compound & symmetry & system & theory & mean atomic volume [A^3/atom] \\
\hline
TaNbRu₄Rh₂ & #123 & - & r²SCAN & 14.5 \\
CdGa₄As₄Te & #160 & - & PET-OMat-S+D3(BJ) (machine-learned potential) & 24.9 \\
2H-SnS₂ & #164 & under uniaxial strain of -2% in the [11̄00] direction & PET-OMAD-S+D3(BJ) (machine-learned potential) & 20.9 \\
Ta₅VN₆ & #174 & - & GGA-PBEsol & 10.9 \\
Ga₅N₃As₂ & #160 & - & PET-OMat-S (machine-learned potential) & 16.0 \\
CaZn₃SeTe₃ & #160 & - & PET-MAD-S 1.6+D3(BJ) (machine-learned potential) & 29.7 \\
TaNbMo₃ & #107 & - & GGA-PBEsol & 16.1 \\
In₃P₂Sb & #8 & - & r²SCAN+SOC & 28.7 \\
Ti₃ZnAl₂ & #65 & - & r²SCAN+SOC & 15.7 \\
Mg₆NPAs₂ & #225 & - & SevenNet-l3i5 (machine-learned potential) & 18.8 \\
CoAl4 & R-3m & - & HSE & 14.8 \\
Cd5SSeTe3 & R3m & - & MACE-MPA-0 (machine-learned potential) & 33.3 \\
In₃Ga₂AlSb₆ & #156 & - & r²SCAN & 32.1 \\
Ti₂Pd₂Au₂InAl & #115 & - & GGA-PBEsol & 16.2 \\
BaPdAsO₆ & #149 & - & SevenNet-0 (machine-learned potential) & 15.1 \\
Mo₂C & #164 & - & BEEF-vdW & 12.6 \\